W4Al (space group I4/m) / r²SCAN / density ρ: 16.18 g/cm³ / energy above the convex hull of competing phases: 61 meV per atom / crystal binding energy relative to isolated atoms: 7.10 eV atom⁻¹ / density of states at the Fermi level: 0.44 per eV per atom
Ba$_{31}$NaO$_{31}$Br (space group #107) / PBE0 / density ρ: 5.89 g/cm³ / energy above the convex hull of competing phases: 25 meV per atom
Sn$_{2}$Hf$_{4}$N$_{3}$ (space group #63) / r²SCAN / density ρ: 11.72 g/cm³ / energy above the convex hull of competing phases: 140 meV per atom / crystal binding energy relative to isolated atoms: 6.37 eV atom⁻¹ / density of states at the Fermi level: 0.26 per eV per atom
Sn$_{3}$MoTi$_{5}$ (space group #193) / r²SCAN / density ρ: 7.05 g/cm³ / energy above the convex hull of competing phases: 76 meV per atom / crystal binding energy relative to isolated atoms: 4.62 eV atom⁻¹ / density of states at the Fermi level: 0.70 per eV per atom
Re2 S1 Se3 (space group P$\bar{1}$, no. 2) / r²SCAN+rVV10 / density ρ: 8.71 g/cm³ / energy above the convex hull of competing phases: 25 meV per atom / crystal binding energy relative to isolated atoms: 5.03 eV atom⁻¹
ordered RuSb$_{0.25}$As$_{0.75}$ (space group #6) / r²SCAN / density ρ: 9.68 g/cm³ / energy above the convex hull of competing phases: 67 meV per atom / crystal binding energy relative to isolated atoms: 4.77 eV atom⁻¹ / density of states at the Fermi level: 0.18 per eV per atom
Nd$_{3}$Rb$_{3}$SeS$_{5}$ (space group #173) / r²SCAN / density ρ: 4.24 g/cm³ / energy above the convex hull of competing phases: 28 meV per atom
Ga$_{7}$Ni$_{2}$Mn$_{7}$ (space group #25) / r²SCAN / density ρ: 7.52 g/cm³ / energy above the convex hull of competing phases: 43 meV per atom / crystal binding energy relative to isolated atoms: 3.48 eV atom⁻¹ / density of states at the Fermi level: 0.38 per eV per atom
HfGeO$_{4}$ (space group #141) / r²SCAN / density ρ: 7.52 g/cm³ / energy above the convex hull of competing phases: 24 meV per atom / crystal binding energy relative to isolated atoms: 6.40 eV atom⁻¹
Fe5O8 (space group C2/m) / r²SCAN+U / density ρ: 4.74 g/cm³ / energy above the convex hull of competing phases: 116 meV per atom
Nb$_{12}$Li$_{9}$K$_{2}$RbO$_{24}$ (space group #162) / r²SCAN / density ρ: 5.76 g/cm³ / energy above the convex hull of competing phases: 26 meV per atom / crystal binding energy relative to isolated atoms: 5.89 eV atom⁻¹
Al$_{26}$UB$_{54}$ (space group #191), no spin / r²SCAN / density ρ: 3.60 g/cm³ / crystal binding energy relative to isolated atoms: 5.38 eV atom⁻¹ / density of states at the Fermi level: 0.199 per eV per atom
AlLaN$_{2}$ (space group #59) / r²SCAN+rVV10 / density ρ: 6.14 g/cm³ / crystal binding energy relative to isolated atoms: 5.96 eV atom⁻¹
rocksaline WMgN$_{2}$ / r²SCAN+rVV10 / density ρ: 10.19 g/cm³ / energy above the convex hull of competing phases: -225 meV per atom / crystal binding energy relative to isolated atoms: 6.09 eV atom⁻¹
CoNdSiF (space group #129) / r²SCAN / density ρ: 6.62 g/cm³ / energy above the convex hull of competing phases: 44 meV per atom / density of states at the Fermi level: 0.51 per eV per atom
Ga$_{2}$SiTe (space group #115) / r²SCAN+rVV10 / density ρ: 4.82 g/cm³ / energy above the convex hull of competing phases: 40 meV per atom / crystal binding energy relative to isolated atoms: 3.51 eV atom⁻¹
Pt$_{2}$Ni (space group #166) / r²SCAN / density ρ: 17.55 g/cm³ / energy above the convex hull of competing phases: 40 meV per atom / crystal binding energy relative to isolated atoms: 5.43 eV atom⁻¹ / density of states at the Fermi level: 0.64 per eV per atom
scheelite ThGeO$_{4}$ / r²SCAN / density ρ: 7.99 g/cm³ / energy above the convex hull of competing phases: -8 meV per atom / crystal binding energy relative to isolated atoms: 6.54 eV atom⁻¹ [observed: density = 7.98 g/cm³ (scheelite (α), directly measured density)]
pyrite-type CoPS / r²SCAN+rVV10 / density ρ: 5.17 g/cm³ / energy above the convex hull of competing phases: 13 meV per atom / crystal binding energy relative to isolated atoms: 4.50 eV atom⁻¹ [observed: CoPS (pyrite-type derivative): density = 5.08 g/cm³ (298 K, tetragonal, X-ray density)]
ZrSc$_{7}$As$_{8}$ (space group #225) / r²SCAN / density ρ: 5.10 g/cm³ / energy above the convex hull of competing phases: -2 meV per atom / crystal binding energy relative to isolated atoms: 5.12 eV atom⁻¹ / density of states at the Fermi level: 0.17 per eV per atom
Ti3VC4 (space group Pm-3m) / r²SCAN / density ρ: 5.14 g/cm³ / energy above the convex hull of competing phases: 26 meV per atom / crystal binding energy relative to isolated atoms: 7.01 eV atom⁻¹ / density of states at the Fermi level: 0.29 per eV per atom
Nb$_{3}$HfS$_{6}$ (space group #182) / r²SCAN / density ρ: 5.74 g/cm³ / energy above the convex hull of competing phases: 23 meV per atom / crystal binding energy relative to isolated atoms: 5.77 eV atom⁻¹ / density of states at the Fermi level: 0.37 per eV per atom
orthorhombic Ruddlesden–Popper Ni$_{3}$La$_{4}$O$_{10}$ (space group #64) / r²SCAN / density ρ: 7.15 g/cm³ / energy above the convex hull of competing phases: -2 meV per atom / crystal binding energy relative to isolated atoms: 6.11 eV atom⁻¹ / density of states at the Fermi level: 0.11 per eV per atom [observed: Ni3La4O10 (Fmmm): density = 7.16 g/cm³ (powder, 298 K, from literature cell parameters, X-ray density)]
CsSnBr3 (space group Pnma) / r²SCAN+rVV10 / density ρ: 4.58 g/cm³ / crystal binding energy relative to isolated atoms: 3.10 eV atom⁻¹
TiLiO$_{2}$ (space group #141) / r²SCAN / density ρ: 4.18 g/cm³ / energy above the convex hull of competing phases: -18 meV per atom / crystal binding energy relative to isolated atoms: 5.86 eV atom⁻¹ / density of states at the Fermi level: 0.26 per eV per atom [observed: TiLiO2 (Fm-3m): density = 3.8 g/cm³ (powder, cubic, disordered Li and Ti)]
InNdBa$_{3}$O$_{6}$ (space group #167) / HSE06 / density ρ: 6.62 g/cm³ / energy above the convex hull of competing phases: -21 meV per atom
Pd$_{2}$S (space group #164) / r²SCAN / density ρ: 8.62 g/cm³ / energy above the convex hull of competing phases: 152 meV per atom / crystal binding energy relative to isolated atoms: 3.90 eV atom⁻¹ / density of states at the Fermi level: 0.65 per eV per atom
CdAg$_{2}$GeS$_{4}$ (space group #33) / r²SCAN+rVV10 / density ρ: 4.84 g/cm³ / energy above the convex hull of competing phases: -12 meV per atom / crystal binding energy relative to isolated atoms: 3.44 eV atom⁻¹ [observed: density = 4.827 g/cm³ (orthorhombic, Pna2_1, X-ray density)]
Au$_{2}$Ta$_{2}$TiC$_{2}$ (space group #166) / r²SCAN / density ρ: 14.02 g/cm³ / energy above the convex hull of competing phases: 17 meV per atom / crystal binding energy relative to isolated atoms: 6.67 eV atom⁻¹ / density of states at the Fermi level: 0.34 per eV per atom
Co$_{3}$Zr (space group #63) / r²SCAN / density ρ: 8.14 g/cm³ / energy above the convex hull of competing phases: 117 meV per atom / crystal binding energy relative to isolated atoms: 5.06 eV atom⁻¹ / density of states at the Fermi level: 0.81 per eV per atom
GaRu$_{2}$Dy$_{2}$Si$_{3}$ (space group #11) / r²SCAN / density ρ: 7.95 g/cm³ / energy above the convex hull of competing phases: 21 meV per atom / density of states at the Fermi level: 0.34 per eV per atom
Cu$_{31}$YO$_{48}$ (space group #146) / r²SCAN+U / density ρ: 6.13 g/cm³ / energy above the convex hull of competing phases: 185 meV per atom